Simulation summary

Compound & Space group & System & Method & Remark & Result \\
\hline
CeNF & R-3m & +5.4% shear strain between [1-100] and [0001] & r²SCAN+D3(BJ) & - & calculated lowest direct bandgap 1.214 eV \\
Sb3SeS & Cmcm & - & r²SCAN+D3(BJ) & - & D_calc 5.909 g/cm^3; ⟨d_NN⟩ 2.744 angstrom; lattice constant a 5.378 angstrom; b 18.40 angstrom; lattice parameter c 5.411 angstrom; average Sb-site bond length (first coordination sphere) 3.277 angstrom \\
K2MgCl2I2 & I4/mmm & at 1.5 GPa & r2SCAN meta-GGA & - & V/N 30 Å³/atom \\
Ag2CaSiS4 & Pmn21 & - & DFT (PBEsol) & - & V/N 22 Å³/atom \\
Rb2MoOCl5 & I4mm & +2% biaxial strain in the (110) plane, other dimensions held & OFR2 & doubtful & reciprocal of the direction-averaged inverse hole effective mass 2.499 m_0 \\
Fe3PtNi4 & C2/m & - & DFT (PBEsol) & - & net magnetization 1.4 μ_B/atom \\
CsBe4As3 & P4/mmm & - & r²SCAN+D4 & - & calculated E_gap 0.9 eV \\
Nb2CoCu & I4/mmm & - & DFT (PBEsol) & without LO-TO splitting & ω_max(Γ) 250 cm^-1 \\
CsRbSnI6 & P42/mmc & - & vdW-DF2 & - & calculated E_gap 0.0 eV \\
MoW3SSe7 & P3m1 & - & DFT-LDA & doubtful: it includes the strain energy of another functional's geometry & formation energy from the elements -0.6 eV/atom \\
Ca3FeN3 & Cmcm & - & SCAN+rVV10 & doubtful: it includes the strain energy of another functional's geometry & formation energy from the elements -1.0 eV/atom \\
BaSrAl4O8 & P-31m & - & SG4 & - & frequency of the lowest Γ-point optical mode (negative values denote imaginary frequencies) 80.58 cm^-1 \\